Calculated properties

When CdScNpO6 in P-31c is calculated with r2SCAN + spin-orbit coupling, the electronic band gap at the r2SCAN+SOC level is 1.00 eV. We ran r2SCAN + spin-orbit coupling on Nb$_2$Ba$_4$O$_9$ in P$\bar{3}$m1, #164 and found that its electronic band gap at the r2SCAN+SOC level is 3.49 eV. We ran r2SCAN + spin-orbit coupling on AuAsO$_4$ in I$\bar{4}$, #82 and found that its electronic band gap at the r2SCAN+SOC level is 2.34 eV. We ran r2SCAN + spin-orbit coupling on Tl2(HF2)2F in P-1 and found that its electronic band gap at the r2SCAN+SOC level is 2.86 eV. We ran r2SCAN + spin-orbit coupling on MgBiO$_3$ in R$\bar{3}$, #148 and found that its electronic band gap at the r2SCAN+SOC level is 1.14 eV. When C18H14ClN3 in P-1 is calculated with r2SCAN + spin-orbit coupling, the electronic band gap at the r2SCAN+SOC level is 2.16 eV. When MgZnS2 in Pmn21 is calculated with r2SCAN + spin-orbit coupling, the electronic band gap at the r2SCAN+SOC level is 3.31 eV. We ran r2SCAN + spin-orbit coupling on ZrCu$_2$Te$_2$Se in C2/m, #12 and found that its electronic band gap at the r2SCAN+SOC level is 0.24 eV. When Na2SrThF8 in I-4m2 is calculated with r2SCAN + spin-orbit coupling, the electronic band gap at the r2SCAN+SOC level is 7.61 eV. When Al$_4$CaS$_7$ in Pmn2$_1$, #31 is calculated with r2SCAN + spin-orbit coupling, the electronic band gap at the r2SCAN+SOC level is 3.90 eV. When HfK$_3$S$_3$ in C2/m, #12 is calculated with r2SCAN + spin-orbit coupling, the electronic band gap at the r2SCAN+SOC level is 0.58 eV. When NiBSe$_3$ in C2/m, #12 is calculated with r2SCAN + spin-orbit coupling, the electronic band gap at the r2SCAN+SOC level is 0.00 eV. We ran r2SCAN + spin-orbit coupling on C$_{12}$H$_{16}$Br$_2$O$_2$ in P$\bar{1}$, #2 and found that its electronic band gap at the r2SCAN+SOC level is 3.55 eV. When Ac$_2$SeSF$_2$ in P$\bar{3}$m1, #164 is calculated with r2SCAN + spin-orbit coupling, the electronic band gap at the r2SCAN+SOC level is 2.57 eV. We ran r2SCAN + spin-orbit coupling on C$_5$H$_6$N$_2$O$_2$ in Ibam, #72 and found that its electronic band gap at the r2SCAN+SOC level is 3.65 eV. When ordered CaHf$_{0.5}$Ti$_{0.5}$O$_3$ in P2$_1$/c, #14 is calculated with r2SCAN + spin-orbit coupling, the electronic band gap at the r2SCAN+SOC level is 3.44 eV.